InGaZnO$_4$ in the amorphous state, Zn atom (bonded to 5 O; to 6 O without the defect; 2.29 Å from the defect) at interstitial H (charge -1; as a hydroxyl; nearest metals Zn at 2.3 Å, Ga at 2.4 Å, Zn at 2.6 Å, Ga at 2.7 Å and Zn at 2.7 Å) by r2SCAN (remark: not checked against measurements; a learned potential made the glass; the structure isn't a minimum in HSE06; it may ionize in a larger cell; metals trap two of the electrons, and in HSE06 such forms are almost never as stable as charge +1; includes a lasting rearrangement of the glass; without the cell's charged background, about 0.2 eV higher per unit of positive charge; with the core hole its sign may differ) => initial-state Zn 1s core-level binding energy shift relative to the Zn average in the defect-free film -0.11 eV, initial-state ΔBE(Zn 1s) vs. the same atom without the defect 0.01 eV